compound; symmetry; system; functional; computed band gap [eV]; expt.
WPd2Au2; Cm; -; PBEsol; 0.00; -
Co2Pt2Ni3(11-20) slab; R3m; 3.9-Å-thick slab; PBEsol; 0.00; -
CsMnInCl6; P312; (11-20) surface, 6.5 Å film; HSE06; 4.18; -
InGa3As2P2; Pmm2; -; HSE06; 1.47; -
WMn2Ga; P4/mmm; (110) surface, 6.3 Å film; PBEsol+DMFT; 0.00; -
LaHfNbN3(100) slab; P2_1/m; 11.1-Å-thick slab; HSE06; 0.00; -
rock-salt BaO; -; -; r2SCAN; 2.38; band gap = 4.2 eV (single crystal)
CoNiCu3; -; slab cut parallel to the (11-20) plane, ca. 7 Å thick, outermost cobalt exchanged for ruthenium; r2SCAN; 0.00; -
SnSb3(0001) slab; R-3m; 11.0-Å-thick slab; r2SCAN-L; 0.00; -
YSc4N5; I4/m; (100) surface, 10.8 Å film; r2SCAN; 0.72; -
SrY2F8; C2/m; -; r2SCAN; 7.88; -
LiGdO2; Pnma; (001) surface, 7.9 Å film; HSEsol; 3.20; -